Calculated properties

Formula	System	Method	Remark	Result
amorphous InZnO_x (In/Zn = 1/2)	O atom (bonded to 1 In and 3 Zn at 1.95 to 2.21 Å), quenched structure 5, no defects	r2SCAN	such values missed their lab check; a learned potential made the glass	oxygen-17 quadrupolar coupling C_Q -1.76 MHz; electric field gradient asymmetry parameter 0.57
GaMe3 adsorbed on amorphous Si3N4 with 4.3 F and 4.3 NH per nm²	coverage 0.86 per nm², intact	r²SCAN+rVV10	one small patch, and a learned potential made the glass; the surface is metastable, as it has a lower form	shortest bond length between an Ga atom of the adsorbate and an N atom of the surface 2.28 Å; largest Δd(Ga-C) on adsorption 0.024 Å
isolated slab with 2 metal-atom layers built from bulk ferroelectric Pca21 HfO2 in the (111) orientation	polarization along c, fluorine substituted for oxygen 2:1 on both surfaces, 4 O replaced per surface per 45 Å² cell	r²SCAN+rVV10	not checked against measurements; includes the effect of the field from its faces' net charge; it may have no barrier to the lower form; only metastable	slab excess energy over the bulk crystal and isolated HF and H2O at 0 K, divided by the combined area of both faces -0.724 J/m2; energy with respect to the bulk monoclinic (P21/c) phase and isolated HF and H2O molecules at 0 K -462.8 meV per cation; energy of the exchange reaction between the bare film and HF, evolving H2O, per O replaced by 2 F (negative if exothermic) -1.631 eV; energy relative to the most stable structure found for this film 213 meV per cation
octafluorocyclobutane adsorbed on Si(100)-(2×1), with one NH2 and one H on each dimer, and every NH2 on the same side of the row	associative (non-dissociative) adsorption at 0.85 nm⁻²	HSE06-D3//r²SCAN+rVV10	not checked against measurements	energy of adsorption, negative when adsorption is favorable -0.24 eV